DFT results

CoF$_8$Na$_6$ (#225) / HSE06 (on a learned potential's structures, which DFT didn't relax again where its forces were small, with any size correction from that potential's own relaxations, and in HSE06's lattice) / F vacancy migration barrier along the lowest-energy path (HSE06) 0.918 eV